First-principles data

Q: What does r2SCAN meta-GGA give for a complex of added hydrogen and a trivalent carbon center (back-bonded to three Si) near the interface in structural model 2 of SiO2-covered polar-face 4H-SiC (0.9 Å into the 4H-SiC from its (000-1) carbon-face interface with SiO2 (interface 2)) (remark: one site in one model; this method missed its lab check)?
A: The C–H bond length in charge state 0 is 1.094 Å, the harmonic ν(C-H) at charge state 0 is 3065 cm-1, the anharmonic C-H stretch wavenumber, charge state 0 is 2949 cm-1, the harmonic C–²H stretching frequency, charge state 0 is 2250 cm-1 and the C-D stretch frequency including anharmonicity, defect charge 0 is 2188 cm-1.